Crystal; Space group; Case; Method; Energy of substitution [eV]
Al1 Hf1 Rh4 Zn2; P4/mmm; Ag on the Rh site, 1-in-16 replacement; BEEF-vdW; 1.74